compound  symmetry  functional  result
AgTaWO$_{6}$  R3, No. 146  r2SCAN+U, with faces that a learned potential relaxed and DFT didn't  5 nm particle formation energy from slabs optimized with a machine learning potential rather than DFT -2.144 eV/atom
Na$_{2}$GeTeO$_{6}$  P-31c, No. 163  r²SCAN  G 49 GPa; Young's modulus E 126 GPa